Calculated properties

hydroxyl-terminated wurtzite ZnO(0001) with bridging OH at a surface density of 5.6 nm⁻², surface Zn atom (bonded to 3 O, and to N of the adsorbate; 1.1 Å below the adsorbate-free surface's top heavy atom) beside the adsorbed product of the step O-H* + In(NMe2)3 → O-In(NMe2)2* + HNMe2, adsorbed at a surface density of 0.92 × 10¹⁴ per cm² by HSE06 ΔSCF on r2SCAN+rVV10 geometries (remark: its lab check passed, but had no case like this; the slab has an unscreened polarization field; the slab's own field lowers the top's lines by roughly 0.2 eV against the substrate's; its calibration, in a metal, may not carry over; the product may have lower forms; less sure, as electrons probably drifted into a level that the hole pulls down) => E_B(Zn 2p3/2) (adsorbate-free surface E_vac = 0, calibrated to one experimental line) 1024.34 eV